DFT results

DFT (LDA) run on V₅Al₄ [I4/mmm] finished: N(E) within ~0.2 eV of E_F = 0.589 states/eV per atom